Computed values

With r2SCAN meta-GGA, we obtain for Co₂TiTa in P2₁/m an average Ti-site bond length (7 nearest neighbors) of 2.534 Å.

Calculations on MoTiZrO₆ in Cm with r2SCAN meta-GGA yield an average Ti-site bond length (7 nearest neighbors) of 2.083 Å.

With r2SCAN meta-GGA, we obtain for ordered Hf₀.₂₅Ti₀.₇₅O₂ in P2 an average Ti-site bond length (7 nearest neighbors) of 2.147 Å.

Calculations on ZnAg₂Ti₂F₁₄ in C2/m with HSE06 hybrid DFT yield an average Ti-site bond length (7 nearest neighbors) of 1.940 Å.